DFT results

crystal & symmetry & case & theory & remark & result \\
\hline
an adlayer of CH3 on Si/Ti-terminated Ti5Si3(0001) & - & 1.44 nm² cell & optB88-vdW//rev-vdW-DF2 & not checked against measurements; its magnetic state may differ from rev-vdW-DF2's & average binding energy per adsorbate at 4.2 per nm², with negative meaning bound -2.43 eV; average binding energy per adsorbate at 9.7 per nm², with negative meaning bound -1.82 eV \\
bare Rh(111) surface & - & surface Rh atom (bonded to 9 Rh, and to Al of the adsorbate; level with the adsorbate-free surface's top heavy atom; one of 2 alike) beside the adsorbed product of the step AlCl3 → AlCl2* + Cl*, coverage 1.01 per nm² & RPBE ΔSCF on r²SCAN+rVV10 geometries & its lab check passed, but had no case like this; the product may have lower forms & E$_{B}$(Rh 3d5/2) (E$_{F}$ = 0, calibrated to one experimental line) 306.84 eV; Rh 3d5/2 CLS relative to the substrate component -0.38 eV \\
amorphous TiO$_{2}$ with 4.1 OH per 100 Å² of surface & - & reaction C6H11O* + H2O → C6H12O + OH* at a full inhibitor layer of 3-hexyne (bound by hexyne + H* → C6H11*; 2.7 per nm²), 1.46 nm² cell & ωB97M-V//r²SCAN+rVV10 & r2SCAN+rVV10 missed its lab check on layers' densities and losses; one patch of a glass that a learned potential made & E$_{a}$ from the adsorbed state 0.98 eV; E$_{TS}$ relative to the separated reactants 0.14 eV; reaction energy before product desorption, relative to the separated reactants -0.22 eV; reaction energy to the fully separated products, referenced to the separated reactants 0.49 eV; by-product desorption energy 0.71 eV \\
aqueous conversion of [Ce(OH)(H2O)7]³⁺ (dodecahedral, singlet) to [Ce(OH)(H2O)6]³⁺ (pentagonal bipyramidal, singlet) & - & balanced by liquid water & PBE0-D3(BJ)/SMD//B3LYP-D4 with no outer waters & not checked against measurements & ΔG° at 25 °C 8.0 kJ/mol \\
amorphous mixed oxide of indium, gallium and zinc in the atomic proportions 2:1:1 & - & O atom (bonded to 1 In, 1 Ga and 2 Zn; 3.07 Å from the defect) at interstitial H (charge -1; as H on metal; nearest metals Zn at 1.6 Å, Zn at 1.7 Å, In at 2.6 Å, Ga at 2.9 Å and Zn at 3.2 Å) & DFT-r2SCAN & such values missed their lab check; a learned potential made the glass; usually not the lowest form at this charge; includes a lasting rearrangement of the glass & ¹⁷O quadrupolar coupling constant C_Q 2.67 MHz; quadrupole asymmetry parameter η 0.80 \\
zincblende gallium(III) arsenide & - & N-H pair (N$_{As}$–H$_{i}$), in its lowest form at each charge & DFT-HSE06 & - & E$_{f}$(strained) − E$_{f}$(unstrained) for q = +1 at E$_{F}$ = E$_{VBM}$, hydrostatic ΔV/V$_{0}$ = -1.5% -63 meV; E$_{f}$(strained) − E$_{f}$(unstrained) for q = +1 at E$_{F}$ = E$_{VBM}$, hydrostatic ΔV/V$_{0}$ = +1.5% 58 meV; strain-induced change in formation energy of the defect in charge state +1 with the Fermi level at the valence band maximum, most favourable orientation, (001) biaxial strain of -2% -36 meV; strain-induced change in formation energy of the defect in charge state +1 with the Fermi level at the valence band maximum, most favourable orientation, (001) biaxial strain of +2% 209 meV; ΔE$_{form}$ (-1% strain, uniaxial stress ∥ [110], q = +1, E$_{F}$ at VBM, most stable orientation) -4 meV; ΔE$_{form}$ (+1% strain, uniaxial stress ∥ [110], q = +1, E$_{F}$ at VBM, most stable orientation) 13 meV \\
gas-phase dissociation HfMe(NMe2)2 → HfMe(NMe2) + NMe2 & - & - & ωB97M-V//ωB97X-D3(BJ) & not checked against measurements; the spin-orbit correction may lower a closed shell slightly too much & bond dissociation energy (BDE) at 0 K 3.78 eV \\
amorphous InGaZnO4 of low density (5.24 g/cm³) & - & O atom (bonded to 3 Ga at 1.85 to 1.86 Å), defect-free, quenched sample 3 & DFT-r2SCAN & such values missed their lab check; a learned potential made the glass & ¹⁷O quadrupolar coupling constant C_Q 5.35 MHz; quadrupole asymmetry parameter η 0.21 \\
BHCl$_{2}$(ads) → BCl$_{2}$(ads) + H(ads) on the Cu(111) surface & - & - & r²SCAN+rVV10//rev-vdW-DF2 & the same calculation in rev-vdW-DF2 missed its lab check & activation barrier relative to the adsorbed reactant 0.61 eV; transition-state level on the energy profile, with the gas-phase reactant as zero -0.45 eV \\
amorphous SiO$_{2}$ with 4.1 OH per 100 Å² of surface & - & reaction [C2H3O2]* + Ru(EtCp)(dmpd) → dmpd* + [C2H3O2]Ru(EtCp)* (Ru(EtCp)(dmpd) = (2,4-dimethylpentadienyl)(ethylcyclopentadienyl)ruthenium) at a full inhibitor layer of acetic acid (bound by AcOH + OH* → C2H3O2* + H2O; 3.4 per nm²), 1.45 nm² cell & ωB97M-V//r²SCAN+rVV10 & not checked against measurements; a higher saddle may lie on the way; from a constrained structure, not a true saddle; one patch of a glass that a learned potential made; the slab has a lower form & E$_{TS}$ relative to the separated reactants 2.15 eV \\
clean TiN (100) facet & - & reaction Mo(NMe2)4 → C8H23MoN4* + H* (by C-H scission, on the surface's metal atoms; Mo(NMe2)4 = tetrakis(dimethylamido)molybdenum) at a full inhibitor layer of acetylacetone (enol) (bound by Hacac → C5H7O2* + ½ H2; 3.4 per nm²), 1.78 nm² cell & rev-vdW-DF2//r²SCAN+rVV10 & not checked against measurements; from a constrained structure, not a true saddle; its electronic state is in doubt & E$_{TS}$ relative to the separated reactants 3.15 eV; E$_{a}$ from the adsorbed state 3.64 eV; change in transition-state energy due to the inhibitor (inhibited − uninhibited, most favorable site on each) 5.59 eV \\
4H-silicon carbide & P6$_{3}$mc & N-N pair (N$_{i}$–N$_{i}$), 4H polytype, charge 0, C1 symmetry & RPBE at r²SCAN's lattice & - & minimum N-C bond distance at the defect site 1.438 Å; 2nd shortest d(N–C) at the defect 1.462 Å \\
gaseous PbBr3 & - & - & PBE0-D3(BJ) & - & d(Pb-Br), centre to ligand 2.597 Å; IAO charge on the central Pb 0.78 e; q(Pb) of the central atom from Bader analysis 1.19 e \\
tantalum tetrachloride (TaCl$_{4}$) & C2/m & - & rev-vdW-DF2 & - & nearest-neighbor Cl-Cl distance 3.318 Å; closest Cl-Ta contact 2.312 Å; nearest-neighbor Ta-Ta distance 2.975 Å \\
oxygen interstitial (O_i) in a-In-Ga-Zn-O with In:Ga:Zn = 4:2:3 & - & at a site where it rests at charge 0 as a peroxide ion, with O bonded to Zn at 1.91 Å, Zn at 2.05 Å, and O bonded to In at 2.13 Å, In at 2.28 Å, In at 2.52 Å & DFT-r2SCAN & a learned potential made the glass; not checked against measurements, and a related check on crystals missed; one site in one model & transition level ε(0/2-) measured from the VBM 0.75 eV \\
gas-phase electron-impact dissociative ionization BF(NH$_{2}$)$_{2}$ + e⁻ → F⁺ + B(NH$_{2}$)$_{2}$ + 2e⁻ & - & - & CCSD(T)//ωB97X-D3(BJ) & not checked against measurements & thermochemical threshold E$_{th}$(0 K) 24.55 eV \\
c-Si (Fd-3m) at a substitutional In doping level of 7.7×10²⁰ cm⁻³ (atomic fraction 1.56%) & - & periodic array of neutral dopants, at the undoped r2SCAN lattice, no spin-orbit coupling & DFT-r2SCAN & the same calculation in HSE06 missed its lab check & calculated hole-induced band gap change in the pristine host (jellium model, equal carrier density) 0.016 eV; optical mass m$_{opt}$ with the acceptors replaced by host atoms and jellium at the same hole count 0.366 m_0; unscreened plasma frequency ħω_p (undoped host, same hole density, compensating jellium) 1.71 eV \\
reaction Ni(Me-amd)2* + H* → Ni(Me-amd)* + HMe-amd* on Si-terminated NiSi2(111) & - & HMe-amd: N,N'-dimethylacetamidine, Me-amd: N,N'-dimethylacetamidinate & optB88-vdW//rev-vdW-DF2 & this method puts whole depositions too far uphill & reaction energy E$_{rxn}$, non-interacting separate adsorbates -0.56 eV \\
wurtzite Al$_{0.86}$Sc$_{0.14}$N(0001) film sandwiched between two Cu(111) electrodes under short-circuit boundary conditions & - & 8 cation planes thick, ordered alloy with zigzag chains of the rarer cation, fcc Cu strained to fit the film, abrupt single-domain model, planes counted from the interface that the polarization points away from & r²SCAN+rVV10 & not checked against measurements & DOS(E$_{F}$) of cation plane 1 0.0075 per eV per cation; DOS(E$_{F}$) of cation plane 2 0.0016 per eV per cation; DOS(E$_{F}$) of cation plane 3 0.00016 per eV per cation; DOS(E$_{F}$) of cation plane 4 3.5e-05 per eV per cation; DOS(E$_{F}$) of cation plane 5 8.6e-05 per eV per cation; DOS(E$_{F}$) of cation plane 6 0.00054 per eV per cation \\
Ir(MeCp)(cod) adsorbed on Ir(211) & - & cod: 1,5-cyclooctadiene & detailed balance with unit sticking on rev-vdW-DF2 & this method missed its lab check on binding energies & base-10 logarithm of the desorption rate constant in s⁻¹ at 200 °C -27.1; base-10 logarithm of the desorption rate constant in s⁻¹ at 300 °C -18.9; base-10 logarithm of the desorption rate constant in s⁻¹ at 400 °C -13.2 \\
niobium monocarbide (NbC) & Fm-3m & cleavage along the (111) plane & DFT-r2SCAN & this method missed its lab check; leaves out plastic flow and lattice trapping & mode I Griffith fracture toughness 1.79 MPa m^0.5 \\
diamond cubic Si & Fd-3m & vacancy of Si next to a vacancy of Si, charge -1, spin 1/2, about Cs symmetry, nucleus: Si with 3 Si at 2.34 to 2.35 Å, 5.89 Å from the atom with the most spin & PBEsol on HSE06 geometries & the ground state is unsure; may not be the lowest state of this charge; another electronic state than HSE06's; may be spin-contaminated; not the lowest state that a search found & net spin within the atom's Voronoi cell -0.010 electrons \\
amorphous mixed oxide of indium, gallium and zinc in the atomic proportions 3:1:2 & - & O atom (bonded to 1 In, 1 Ga and 1 Zn; 3.79 Å from the defect) at an O vacancy holding one H (charge +1; as H on metal; the missing O was bonded to 1 In and 3 Zn; nearest metals Zn at 2.0 Å, In at 2.1 Å, Zn at 2.4 Å, Zn at 2.5 Å and Zn at 3.4 Å) & DFT-r2SCAN & such values missed their lab check; a learned potential made the glass & ¹⁷O quadrupolar coupling constant C_Q 4.79 MHz; quadrupole asymmetry parameter η 0.32 \\
α-germanium monoselenide & Pnma & substitutional H impurity at the Se site (HSe), with the pure elements as reservoirs & rev-vdW-DF2 with HSE06 band edges & not checked against measurements & formation energy with the Fermi level at midgap 2.08 eV; stable charge state q at midgap E$_{F}$ 1 e \\